rev-vdW-DF2 gives CdAs2Cl2 in R-3m a volume of 25.5 Å3/atom.

r²SCAN gives a (311)-oriented surface of KTeO3 in Fm-3m (remark: may be polar) a γ_surf of 0.45 J m⁻².

r2SCANh gives Ga5As3S3 in Pmm2 a volume of 22.8 Å3/atom.

Boltzmann equation in the hybrid HSE06 predicts that YSi8O in R-3m (temperature: 300) has a HSE06-BTE ⟨κ_l⟩ at 300 K of 30.88 W/mK, a phonon thermal conductivity κ_ph in the direction where it is lowest, from the Boltzmann equation with HSE06 at 300 K of 13.48 W/mK, a lattice thermal conductivity anisotropy ratio κ_max/κ_min at 300 K (BTE, HSE06) of 2.94, a mean frequency-normalised phonon linewidth at 300 K from HSE06 Boltzmann transport of 0.60 % and a ratio of coherences' conductivity κ_C to total lattice thermal conductivity at 300 K (Boltzmann equation, HSE06) of 1.46 %.